transition-state theory on optB88-vdW//r²SCAN+rVV10 (no better than guessing on published processes) run on amorphous WO3 (a proxy for native W oxide) versus amorphous HfO2 at OH surface densities of 4.1 and 6.7 nm⁻² respectively, initial uptake of MoO2Cl2 with no inhibitor, precursor at 10 Pa (remark: r2SCAN+rVV10 missed its lab check on sticking probabilities; first steps on ideal surfaces, not a film's selectivity; one patch of a glass that a learned potential made; the limits are for a further step that takes 1 s or no time; this approach missed its lab check on selectivity; uptake on oxidised W may be too low) finished: lower bound of log10 of the oxidized-W-to-HfO2 uptake-rate ratio at 250 °C = -2.4, lower bound of log10 of the oxidized-W-to-HfO2 uptake-rate ratio at 400 °C = -2.9, lower bound of log10 of the oxidized-W-to-HfO2 uptake-rate ratio at 550 °C = -3.1, upper bound of the log10 uptake-rate ratio of oxidised W to HfO2 at 250 °C = -0.6, upper bound of the log10 uptake-rate ratio of oxidised W to HfO2 at 400 °C = -1.4, upper bound of the log10 uptake-rate ratio of oxidised W to HfO2 at 550 °C = -1.9